Calculated properties

HoAuSn (F-43m) (+3% biaxial strain in the (001) plane) was studied in WC, where its density of states within about 0.2 eV of the Fermi energy equals 6.138 states/eV per atom, its mean magnitude of the group velocity on the Fermi surface equals 0.329 10⁵ m/s, its spin polarisation near the Fermi level equals -95.49 % and its maximum local spin moment equals 3.629 μ_B. NiRu (R-3m) (+3.6% biaxial strain in the (0001) plane) was studied in CHGNet 0.3.0 (machine-learned potential), where its atomic volume equals 13.1 A^3/atom. Mg2ZnO3 (P-3m1) (-1.6% uniaxial strain along [0001]) was studied in r²SCAN, where its atomic volume equals 9.3 A^3/atom. Within rigid-ion Morse (force field), Mg4Zn3O7 (Cm) (+3% uniaxial strain along [001]) is found to have an energy difference ΔE with respect to the unstrained lattice of 7.262 meV/atom and a σ_uniaxial (tensile > 0) of 8.463 GPa. CoNiSi2 (Pmc21) (-1.5% biaxial strain in the (010) plane) was studied in GFN1-xTB (tight binding), where its atomic volume equals 12.8 A^3/atom. Within HSE06@PBE, Ca2HfSnO6 (I4/m) (on the lattice of Sr2HfSnO6) is found to have a calculated lowest direct band-gap energy E_dir of 5.106 eV. AgAuSn8 (C222) (on the lattice of NiAuSn8) was studied in LDA, where its density of states within about 0.2 eV of the Fermi energy equals 0.423 states/eV per atom. Within r²SCAN, CoIr3Si4 (Pm) is found to have an atomic volume of 13.4 A^3/atom.